Calculated properties

r²SCAN+U predicts that the (001) face of nickelblödite (Na₂Ni(SO₄)₂·4H₂O) (top layer O, then H) has a filled surface-state position with respect to the VB maximum of 0.22 eV and a half the trace of the surface stress tensor (tensile positive) of 0.2 N/m.